- ZrAuZnSn (space group Pmmm): HSEsol+SOC theoretical bandgap energy 0.0 eV